- rock-salt CdTe in Fm-3m: LDA bulk modulus B 63 GPa [experiment: bulk modulus = 68.7 GPa (6-coordinate, high-pressure phase)]
- TiSi4C5 in R3m: GFN1-xTB (tight binding) bulk modulus B 193 GPa
- TaTi3C4 in Pm-3m: PBE bulk modulus B 271 GPa
- Sc3PbC in Pm-3m: PBE bulk modulus B 98 GPa
- K2AgNiF6 in Fm-3m: SevenNet-0 (machine-learned potential) bulk modulus B 63 GPa
- Zn3InScO6 in R3m: MACE-MPA-0 (machine-learned potential) bulk modulus B 129 GPa
- MgCd2HgS4 in P3m1: PET-OMat-S (machine-learned potential) bulk modulus B 53 GPa
- yttrium niobate (YNbO4) in Cmmm: SevenNet-0 (machine-learned potential) bulk modulus B 156 GPa
- CsSr2AsCl2 in P-6m2: PBEsol bulk modulus B 26 GPa
- CuAu-I-type Ga2AsSb: PET-OMat-S (machine-learned potential) bulk modulus B 51 GPa
- Fe3Co2Pd in P-3m1: EAM (force field) bulk modulus B 185 GPa
- gold dioxide (AuO2) in Fd-3m: MACE-MPA-0 (machine-learned potential) bulk modulus B 99 GPa
- tungsten dioxide (WO2) in Pa-3: PET-OMat-S (machine-learned potential) bulk modulus B 262 GPa
- zinc silicon nitride (ZnSiN2) in P3m1: PET-OMAD-S (machine-learned potential) bulk modulus B 182 GPa
- α-tantalum metal: r²SCAN bulk modulus B 204 GPa [experiment: bulk modulus = 196.3 GPa]
- ZrGeO4 in P2/c: MACE-MPA-0 (machine-learned potential) bulk modulus B 158 GPa [experiment: ZrGeO4 (I41/a): bulk modulus = 238 GPa]